DFT results

Calculations on the initial uptake of Mo(CO)6 with no inhibitor on Si0.5Ge0.5(100), with OH on each dimer's Si and H on its Ge, on alternate sides of the row versus amorphous SiO2 with 4.1 OH per nm² (precursor at 10 Pa) with transition-state theory on rev-vdW-DF2//r²SCAN+rVV10 (no better than guessing on published processes) (remark: this method missed its lab check on sticking probabilities; first steps on ideal surfaces, not a film's selectivity; one patch of a glass that a learned potential made; the slab has a lower form; this approach missed its lab check on selectivity) yield a log10 of the uptake rate on hydroxylated SiGe over that on SiO2 (150 °C) of -2.6, a log10 of the uptake rate on hydroxylated SiGe over that on SiO2 (250 °C) of -2.1 and a log10 of the uptake rate on hydroxylated SiGe over that on SiO2 (350 °C) of -1.8.